Calculated properties

SnInIrCa (space group Cmc2_1) by r2SCAN meta-GGA → density of states at the Fermi level 0.41 per eV per atom
CuZn2MnS4 (space group I-42m) by r2SCAN meta-GGA → density of states at the Fermi level 0.36 per eV per atom